Calculated properties

We ran DD-r2SCANH with spin-orbit coupling on NbMoO₅(OH) (space group P2₁) and found that its calculated band gap is 3.9 eV.